Computed values

optB88-vdW//rev-vdW-DF2 predicts that atomic Br on tetragonal-phase MoSi2(112), Si termination, precovered by 6.5 Br per nm² (simulation cell of 1.24 nm² in the surface plane) (remark: the same calculation in rev-vdW-DF2 missed its lab check on clean surfaces; the surface itself rearranges; the layer has a lower arrangement that the search missed) has an energy of adsorption (negative = exothermic) of -2.76 eV and an adsorption energy difference from the bare surface (positive if weaker) of 0.49 eV.

ωB97M-V/SMD//B3LYP-D4 gives the reaction of the F⁻ ion with Si(SiH3)3-H (a cluster model of Si) in water that breaks the Si-H bond (1 explicit waters beyond the reactants, c(etchant) = 1 mol/L, associative) (remark: this method missed its lab check; with so few waters the separated reactants lie too high, so the etchant seems too reactive) an electronic energy of the entrance-channel complex relative to the separated-reactant asymptote of -29.7 kJ mol⁻¹, an electronic energy of the first transition state (Si-F bond formation) relative to the separated reactants of -16.8 kJ mol⁻¹, a relative electronic energy of the adduct intermediate (separated reactants set to zero) of -28.6 kJ mol⁻¹, an E_el(TS2, Si–H breaking and H transfer) − E_el(separated reactants) of 62.5 kJ mol⁻¹ and a ΔE_elec of the product complex vs. separated reactants of -61.3 kJ mol⁻¹.